DFT results

PBEsol run on Ta2Rh2GaAl (P-6m2) finished: V/N = 15 Å³ per atom